First-principles data

vitreous SiO2, one He atom, at one cell's bottleneck, in a ring of 9 Si and 9 O atoms, centred 2.63 Å from the nearest atom of the undisturbed glass, closest contact He to O 2.66 Å by transition-state theory on r2SCAN+rVV10 (remark: not checked against measurements; a learned potential made the glass; uncertain by an order of magnitude or more) -> log10 of the permeability in mol/(m s Pa) (that cell's, dilute gas, 25 °C) -12.9, log10 of the permeability in mol/(m s Pa) (that cell's, dilute gas, 200 °C) -12.7, log10 of the permeability in mol/(m s Pa) (that cell's, dilute gas, 400 °C) -12.6, log10 of the permeability in mol/(m s Pa) (that cell's, dilute gas, 900 °C) -12.4
phosphosilicate glass with one P to eight Si (modelled as Si32P4O74), one NH3 molecule by transition-state theory on rev-vdW-DF2 on r2SCAN+rVV10 geometries (remark: not checked against measurements; the glass is a bond-switching model; uncertain by an order of magnitude or more; a real film may be far more permeable; in some cells a lower path may be missing) -> log10 of the permeability in mol/(m s Pa) (dilute gas, 200 °C, median over 5 cells) -19.6, log10 of the permeability in mol/(m s Pa) (dilute gas, 400 °C, median over 5 cells) -18.3, log10 of the permeability in mol/(m s Pa) (dilute gas, 900 °C, median over 5 cells) -17.0